| Compound | Space group | Case | Functional | Remark | Result |
|---|---|---|---|---|---|
| gaseous HfCl3(dmp) | - | name: trichloro(3-dimethylaminopropyl)hafnium | G0W0@ωB97X-D3(BJ)//ωB97X-D3(BJ) | not checked against measurements | binding energy of occupied level 19 (counted from the highest, with levels of like energy grouped) 20.9 eV; binding energy of occupied level 20 (counted from the highest, with levels of like energy grouped) 22.6 eV; binding energy of occupied level 21 (counted from the highest, with levels of like energy grouped) 23.8 eV; binding energy of occupied level 22 (counted from the highest, with levels of like energy grouped) 23.9 eV; binding energy of occupied level 23 (counted from the highest, with levels of like energy grouped) 24.5 eV; binding energy of occupied level 24 (counted from the highest, with levels of like energy grouped) 24.8 eV |
| reaction CH3OH* → CH3* + OH* on Rh(211) precovered with 1.7 hfac per nm² | - | 1.78 nm² cell, hfac: hexafluoroacetylacetonate | rev-vdW-DF2 | this method missed its lab check on clean surfaces' barriers; the layer has a lower arrangement that the search missed; the search may have missed a lower arrangement of the layer; any barrier to entering the layer is left out | energy of the transition state relative to the gas-phase reactant 0.26 eV |
| α-cristobalite SiO₂(101) with 4.9 Q³ silanols/nm² | - | I atom (in I2Sb; bonded to Sb; one of 2 alike) of the adsorbed product of the step O-H* + SbI3 → O-SbI2* + HI, areal coverage of 0.61 per square nanometer | r²SCAN on r²SCAN+rVV10 geometries | the product may have lower forms; less sure, as electrons probably drifted into a level that the hole pulls down | Bader charge of I (with the core hole, counting its charge) 0.21 e; adsorbate's gain of Bader electrons with the core hole (which overstates the charge transfer) 0.15 |
| TaC/Al₀.₇₅Y₀.₂₅N/TaC stack in short circuit ((0001)-oriented wurtzite film, C-terminated (111) electrodes) | - | single-domain film of 8 cation layers, zigzag-chain ordering of the minority cation, abrupt interfaces, rocksalt TaC coherently strained to the film | PBEsol on r²SCAN+rVV10 geometries | not checked against measurements; the electrode is strained by up to 6.2% | out-of-plane electric field in the film (negative if it opposes the polarization) 4.6 MV/cm |
| F_O in amorphous In-Ga-Zn-O (In:Ga:Zn = 5:1:3) | - | fluoride-type F with bonds of 2.14 Å to Zn and of 2.23 and 2.33 Å to In, defect in the +1 state | DFT (r2SCAN) | a learned potential made the glass | highest harmonic wavenumber of the defect's atoms, with the host held 334 cm-1; Bader charge of that F -0.80 e |
| Ru/o-Hf₀.₅Zr₀.₅O₂/Ru stack in short circuit ((111)-oriented Pca2_1 film, (0001)-oriented metal) | - | 6 cation planes thick, ordered alloy, hcp Ru strained to fit the film, abrupt single-domain model, polarization counted from cubic fluorite, with Mo in place of all the outermost cations and 1 O added for each outermost cation at its top interface, polarized away from the top interface, planes counted from the interface that the polarization points away from | r²SCAN+rVV10 | not checked against measurements | mean cation Bader charge in cation plane 1 2.24 e; mean cation Bader charge in cation plane 2 2.67 e; mean cation Bader charge in cation plane 3 2.67 e; mean cation Bader charge in cation plane 4 2.67 e; mean cation Bader charge in cation plane 5 2.67 e; mean cation Bader charge in cation plane 6 2.53 e |
| gaseous SnH2(NCMe) | - | name: (acetonitrile)dihydridotin | G0W0@ωB97X-D3(BJ)//ωB97X-D3(BJ) | - | binding energy of occupied level 1 (counted from the highest, with levels of like energy grouped) 7.5 eV |
| HfZrO4 | Pc | N on O's site next to Ta on Hf's site, polar orthorhombic phase, Hf and Zr in alternate (001) planes, charge +2, on the O site with 2 Hf at 2.04 to 2.13 Å and 1 Zr at 2.17 Å, atom: N with 1 O at 1.55 Å, 1 Ta at 2.13 Å, 1 Hf at 2.18 Å and 1 Zr at 2.33 Å, part of the defect | PBEsol ΔSCF on r²SCAN geometries | such values missed their lab check | core-level N 1s binding-energy shift (relative to N on O's site at charge -1) 2.98 eV |
| Si dangling bond (backed by two Si and one O) with added S near the interface of SiO2 on Si0.75Ge0.25(001) strained to Si | - | 0.8 Å from interface 2 on the Si₀.₇₅Ge₀.₂₅ side | HISS | one site in one model; the site was built around H, so may be tight; a lower structure may be missing; the passivant also bonds to other atoms; not checked against measurements | binding energy (positive if bound) relative to a free S atom (charge +1 before and after) 3.02 eV; binding energy (positive if bound) relative to a free S atom (charge 0 before and after) 2.83 eV; binding energy (positive if bound) relative to a free S atom (charge -1 before and after) 3.72 eV; binding energy (positive if bound) relative to a free S atom (Fermi level at the VBM of Si0.75Ge0.25) 3.02 eV; binding energy (positive if bound) relative to a free S atom (Fermi level at mid-gap of Si0.75Ge0.25) 2.86 eV; binding energy (positive if bound) relative to a free S atom (Fermi level at the CBM of Si0.75Ge0.25) 3.44 eV |
| reaction Ru(C2H5)Cp(CO)2* + O* → Ru(C2H5)Cp(CO)* + CO2* on Ru(0001) precovered with 7.5 O per nm² | - | periodic surface cell of 1.59 square nanometres | harmonic transition-state theory on r²SCAN+rVV10//rev-vdW-DF2 | the same calculation in rev-vdW-DF2 missed its lab check on clean surfaces' barriers; an adsorbed state may be short-lived; the barrier may be far too high, as the path may not begin at the reactant's lowest pose; the barrier may be too low, as DFT didn't follow the whole path; may be too fast, as any rise to the separated fragments isn't counted | log10 of the forward rate constant in s⁻¹ (200 °C, per site at unit coverages) -7.7; log10 of the forward rate constant in s⁻¹ (300 °C, per site at unit coverages) -4.0; log10 of the forward rate constant in s⁻¹ (400 °C, per site at unit coverages) -1.5 |
| zinc blende GaN with Ca on 4.17% of the cation sites and Ge on 4.17% of the cation sites | - | stress-free, one quasi-random Ga44Ca2Ge2N48 cell | DFT-PBEsol | not checked against measurements | energy relative to the wurtzite phase 25.3 meV per formula unit |
| otherwise H-saturated Si(110) surface | - | band of the Si-H stretch of SiH3 bonded to Si (one mode per cell) at the reacting site after the step Si2H6(g) → SiH3* + SiH3* (at two bonded surface atoms (bare Si and bare Ge)), slab model with a cell area of 1.3 nm² | rev-vdW-DF2 | the product may have lower forms | mean length of the stretching bonds 1.491 Å |
| added nitrogen atom in amorphous Ti₃₇Al₂₇C₃₆ | - | average over structural realizations | DFT (r2SCAN) | not checked against measurements; the glass itself settled at a site, which makes this unsure; a cell of the glass isn't fully settled; the settled glass's own saddles weren't calculated, which makes the barrier unsure; a most stable site has a host atom moved to another place, and a lower one may have been missed; a learned potential made the glass | zero-point correction to the activation energy of diffusion -0.02 eV |
| monoclinic HfO2 | P21/c | interstitial W, net spin 0 μB at charge +6 and 1 μB at charge +5 | DFT (r2SCAN) | an unsure charge correction; such energies were too low in their lab check | vertical emission energy if radiative (electron capture at charge +6) 3.34 eV |
| gas-phase dissociation NbF4(NHMe) → NbF4 + NHMe | - | - | CCSD(T)//ωB97X-D3(BJ) | not checked against measurements | bond dissociation energy at 0 K 3.43 eV |
| an N vacancy with added 2 H near the interface of pseudomorphic Al0.25Ga0.75N on GaN(0001) | - | 1.6 Å into the GaN from interface 1, the Ga face, (0001), of GaN against Al0.25Ga0.75N | hybrid DFT (HSE06) | one site in one model; not checked against measurements | binding energy (positive if bound) relative to 2 free H atoms (charge +1 before and after) 4.17 eV; binding energy (positive if bound) relative to 2 free H atoms (charge 0 before and after) 3.87 eV; binding energy (positive if bound) relative to 2 free H atoms (charge -1 before and after) 3.86 eV; binding energy (positive if bound) relative to 2 free H atoms (Fermi level at mid-gap of GaN) 4.17 eV; binding energy (positive if bound) relative to 2 free H atoms (Fermi level at the CBM of GaN) 3.97 eV |
| Al(C2H5)3 adsorbed on Al-terminated θ-CuAl2(001) precovered with 2.2 Me-amd per nm² | - | 1.83 nm² cell, Me-amd: N,N'-dimethylacetamidinate | rev-vdW-DF2 | this method missed its lab check on clean surfaces; the surface itself rearranges; the layer has a lower arrangement that the search missed; the clean surface's cell may differ in width | change in adsorption energy from the clean surface (positive if weaker) 0.01 eV |
| GaAlSb₂ | P4̄m2 | point defect Cl_Sb, ordered alloy | DD-RSH-CAM | - | distance from the Cl atom to its nearest neighbour, Al (charge 0) 2.35 Å; displacement of the Cl atom from the lattice site (charge 0) 1.17 Å; distance from the Cl atom to its nearest neighbour, Al (charge -1) 2.34 Å; displacement of the Cl atom from the lattice site (charge -1) 1.28 Å |
| β-gallium oxide | C2/m | (Zr_Ga + Hᵢ) complex, charge 0, on the Ga site with 6 O at 1.94 to 2.07 Å, atom: Zr with 1 H at 2.03 Å and 6 O at 2.05 to 2.29 Å, part of the defect | PBEsol ΔSCF on r²SCAN geometries | such values missed their lab check, which had only other elements | core-level Zr 3d binding-energy shift (relative to Zr on Ga's site at charge +1) -0.82 eV |
| gaseous YCl3(C2H4) | - | name: trichloro(ethylene)yttrium | binary-encounter-Bethe (BEB) theory on G0W0 levels//ωB97X-D3(BJ) | not checked against measurements | electron-impact ionization rate coefficient (Maxwellian electrons, kT = 2 eV) 4.2e-16 m³/s; electron-impact ionization rate coefficient (Maxwellian electrons, kT = 3 eV) 3.9e-15 m³/s; electron-impact ionization rate coefficient (Maxwellian electrons, kT = 5 eV) 2.7e-14 m³/s; electron-impact ionization rate coefficient (Maxwellian electrons, kT = 10 eV) 1.4e-13 m³/s |
| Mg,Ta-codoped polar orthorhombic HfO₂ (Pca2₁) with 6.25% Mg and 12.5% Ta on the cation sites | - | unstressed, a single quasi-random Hf₂₆Ta₄Mg₂O₆₄ supercell, uniform P reversal in which polar and spacer layers trade places | r²SCAN+rVV10 | - | volume per cation site (at the transition state) 34.72 Å³; calculated band gap (at the transition state) 4.39 eV |
| monoclinic zirconia | P2₁/c | point defect Tc_Zr, charge -3, spin 1, about C1 symmetry, nucleus: O with 3 Zr at 2.06 to 2.16 Å, 2.96 Å from the atom with the most spin | r²SCAN on HSE06 geometries | this charge is never the stable one; the ground state is unsure; in a test radical the isotropic part was over 25% off the all-electron value | isotropic ¹⁷O hyperfine coupling a -13.9 MHz; axial ¹⁷O hyperfine coupling b (A∥ = a + 2b) -2.23 MHz |
| wurtzite AlN | P63mc | interstitial N next to interstitial N, charge -2, Cs symmetry, local vibrational mode: the 2nd highest of 2, an asymmetric N-N-Al stretch | PBEsol at r²SCAN's lattice | - | harmonic wavenumber 1021 cm-1 |
| gas-phase insertion Ti(CH3)2Cp2 + SiF2 → Ti(SiF2CH3)(CH3)Cp2 | - | - | ωB97X-D3(BJ) | - | reaction entropy at 298 K and 1 bar -183.4 J/(mol K); zero-point contribution to the reaction enthalpy 11.1 kJ/mol |
| bare amorphous InGaZnO4 | - | C atom (bonded to 3 H and N; one of 6 alike) of intact adsorbed SiH(NMe2)3, coverage 0.86 per nm² | PBEsol ΔSCF on r²SCAN+rVV10 geometries | not checked against measurements; one small patch, and a learned potential made the glass; at best metastable, as a reacted form is lower; a bond of the surface opens | core-level C 1s binding-energy shift (relative to C bonded to 3 H and N in gaseous SiH(NMe2)3) 0.17 eV |
| amorphous In-Zn oxide (In:Zn = 1:2) | - | Zn atom (bonded to 4 O; 3.69 Å from the defect) at interstitial H (charge -1; as a hydroxyl; nearest metals Zn at 2.2 Å, Zn at 2.5 Å, Zn at 2.6 Å, In at 2.8 Å and In at 2.9 Å) | DFT (r2SCAN) | not checked against measurements; a learned potential made the glass; it may ionize in a larger cell; metals trap two of the electrons, and in HSE06 such forms are almost never as stable as charge +1; without the cell's charged background, about 0.2 eV higher per unit of positive charge; with the core hole its sign may differ | initial-state Zn 1s binding-energy shift (relative to its element's mean in the defect-free film) 0.00 eV; initial-state Zn 1s binding-energy shift (relative to the same atom without the defect) -0.27 eV |
| α-Al2O3 | R-3c | Mg on Al's site next to N on O's site, charge 0, spin 1, about C1 symmetry, nucleus: Al with 5 O at 1.84 to 1.97 Å and 1 N at 1.91 Å, 1.91 Å from the atom with the most spin | PBEsol on HSE06 geometries | - | quadrupole coupling eQVzz/h of ²⁷Al -4.76 MHz; net spin on the atom (in its Voronoi cell) -0.002 electrons |
| amorphous Ga-Zn mixed oxide with a molar Ga-to-Zn ratio of 5:1 | - | Ga atom (bonded to 4 O; 3.42 Å from the defect) at interstitial H (charge +1; as a hydroxyl; nearest metals Ga at 2.5 Å, Ga at 2.5 Å, Ga at 2.8 Å, Zn at 3.1 Å and Zn at 3.3 Å) | HSE06 on r²SCAN geometries | such values missed their lab check; a learned potential made the glass | quadrupole coupling C_Q of ⁷¹Ga 21.4 MHz |
| H-passivated Si₀.₅Ge₀.₅(100)-2×1 surface with one H atom per dimer atom | - | band of the bend of GeH bonded to Ge and two Si (2 modes per cell) at the reacting site before the step Si-H* + Hf(NMe2)4 → Si-Hf(NMe2)3* + HNMe2, slab model with a cell area of 1.2 nm² | r²SCAN+rVV10 | not checked against measurements; one random arrangement of the alloy | infrared intensity (per cell, field normal to the surface) 0.3 km/mol |
| elementary step Zn(C₂H₅)₂Cl* + * → Zn(C₂H₅)₂* + Cl* on W(110) | - | - | optB88-vdW//rev-vdW-DF2 | this method puts whole depositions too far uphill; a bond is so stretched that an adsorbate may be little more than its pieces | reaction energy (each species adsorbed separately) -1.56 eV |
| titanium | P6₃/mmc | P bound to a monovacancy, equilibrium vacancies, 1 bar P2, compound formation excluded | r²SCAN+rVV10 on rescaled r²SCAN geometries | not checked against measurements; beyond the dilute limit, so only a formal value | log10 of the solubility in P atoms per host atom (100 °C) 35.9; log10 of the solubility in P atoms per host atom (400 °C) 18.0; log10 of the solubility in P atoms per host atom (800 °C) 9.8 |
| bixbyite indium oxide | Ia3̄ | (N_O + Zn_In) complex, charge +4, C1 symmetry, local vibrational mode: the 3rd highest of 4 found about its light atoms | DFT (r2SCAN) | its lab check passed, but had no case like this; the defect has a further local mode, which wasn't calculated | harmonic wavenumber 803 cm-1; harmonic wavenumber (¹⁵N in place of ¹⁴N at the defect's N) 797 cm-1 |